Simulation summary

- Sc6GaTe2 in P-62m, neutral Te vacancy, 27-atom cell, from the pure elements: PBEsol E_form 4.27 eV
- Ga3P2Sb (010) surface in Imm2, thickness t = 6.1 Å: PBE surface formation energy 0.72 J m-2
- Li2PNO6 in R32, Zn substituting for Li, 1 in 8: PBE cell length a 4.923 Å, cell length c 15.63 Å, doped-site bond distance d_avg, averaged over the 6 nearest neighbours 2.161 Å, relative variation of the volume per atom -0.748 %
- InGaAl2O6 in Cm, In(Al)× (site 2 of 2), 30-atom simulation cell, with respect to the elemental phases: WC (remark: doubtful: it includes the strain energy of another functional's geometry) E_form 4.59 eV